DFT results

According to r2SCAN on r2SCAN+rVV10 geometries, a free-standing (101) film of 8 cation layers cut from non-polar orthorhombic (Pbcn) ZrO2 (indexed on a 5.0 × 5.6 × 5.2 Å cell, with 2 H2O taken up on each face per 41 Å² cell) (remark: not checked against measurements; the Pbcn crystal isn't quite a minimum; it may have no barrier to the lower form; sensitive to the arrangement of H; only metastable) has a magnitude of the vacuum potential step across the slab of 0.00 eV.

According to r2SCAN on r2SCAN+rVV10 geometries, an unsupported 8-cation-layer Hf0.5Zr0.5O2 (-101) slab cleaved from the monoclinic P21/c phase (Hf and Zr on alternating planes, each surface covered with 1 NH3 per 35 Å² cell) (remark: not checked against measurements; sensitive to the arrangement of H) has a magnitude of the vacuum potential step across the slab of 0.00 eV.

According to r2SCAN+rVV10, a free-standing (010) film of 6 cation layers cut from monoclinic (P21/c) HfO2 (with 3 H2O taken up on each face per 26 Å² cell) (remark: not checked against measurements; some molecules are loosely bound and turn easily; sensitive to the arrangement of H) has a magnitude of the vacuum potential step across the slab of 0.02 eV and an ionization potential change ΔI compared with the bare slab (bulk valence band top to vacuum level, both faces averaged) of -2.56 eV.